Computed values

formula & space group & case & functional & remark & result \\
\hline
GeTiO$_{4}$ & Cc, #9 & (100) plane strained biaxially by -2% & SevenNet-0 (machine-learned potential) & - & energy relative to the unstrained structure 0.596 meV atom⁻¹; mean in-plane stress σ$_{∥}$ (positive = tensile) -0.200 GPa \\
Ba$_{2}$ScSbO$_{6}$ & Fm$\bar{3}$m, #225 & biaxially strained by +2.25% in the (001) plane, cell otherwise fixed & PET-OMAD-S (machine-learned potential) & - & energy relative to the unstrained structure 13.89 meV atom⁻¹; mean in-plane stress σ$_{∥}$ (positive = tensile) 6.746 GPa \\
Ba$_{2}$GeO$_{4}$ & I4/mmm, #139 & +1% [001] uniaxial strain & rigid-ion Morse (force field) & - & energy relative to the unstrained structure 0.643 meV atom⁻¹; uniaxial stress (+ tensile, − compressive) 1.396 GPa \\
stannite-type CZGeS & - & +1.6% strain applied along the [001] axis & r²SCAN & - & energy relative to the unstrained structure 0.938 meV atom⁻¹; uniaxial stress (+ tensile, − compressive) 1.031 GPa \\
Cd$_{3}$HgSTe$_{3}$ & P3m1, #156 & -1.5% [11$\bar{2}$0] uniaxial strain & r2SCAN+D4+SOC & - & energy relative to the unstrained structure 0.893 meV atom⁻¹; uniaxial stress (+ tensile, − compressive) -0.592 GPa \\
Pd2In3 & P-3m1 & +1.2% uniaxial strain along [0001] & BLYP & doubtful & energy relative to the unstrained structure 0.706 meV atom⁻¹ \\
Al$_{2}$In$_{2}$PAsSb$_{2}$ & Cm, #8 & -1% [100] uniaxial strain & r2SCAN+SOC & - & energy relative to the unstrained structure 0.864 meV atom⁻¹; uniaxial stress (+ tensile, − compressive) -0.988 GPa \\
Ga$_{3}$AlP$_{4}$ & P$\bar{4}$m2, #115 & (001) plane strained biaxially by +0.75% & r²SCAN & - & energy relative to the unstrained structure 1.002 meV atom⁻¹; mean in-plane stress σ$_{∥}$ (positive = tensile) 1.103 GPa \\